Cu2CdSnTe4 (I-42m) by r²SCAN, harmonic → top of the phonon spectrum by r2SCAN 192 cm⁻¹, lowest phonon among the waves that double the cell (negative if imaginary) by r2SCAN 34 cm⁻¹, ratio of the lowest phonon gap's upper edge to its lower (1 if there is no gap) by r2SCAN 1.06, root-mean-square displacement of Sn along one axis at 0 K by r2SCAN 0.0401 Å, mean frequency of Sn's vibrations by r2SCAN 127 cm⁻¹, mean force constant of Sn by r2SCAN 139 N/m